DFT results

Formula	Space group	Case	Functional	Remark	Result	observed
keatite SiO2	-	(101)-oriented surface	r2SCAN+rVV10	-	semilocal electron affinity 2.27 eV; semilocal ionisation energy 8.54 eV	SiO2 (amorphous): electron affinity 0.9 eV (298 K), ionisation energy 9.4 eV
shortite Na2Ca2(CO3)3	-	(010)-oriented surface	band alignment in G0W0 (on r2SCAN's bands)	a learned potential puts a cut that couldn't be used 0.09 J/m² lower	ionisation energy by G0W0 at the most stable face 7.64 eV; electron affinity by G0W0 at the most stable face -0.57 eV	-
In2GeTe	I-42d	(110)-oriented surface	r²SCAN	-	adsorption energy of H by r2SCAN 0.14 eV	-
AgCuIn2Sn2S8	Imm2	(121)-oriented surface	r2SCAN+rVV10	-	surface energy 0.60 J/m²	-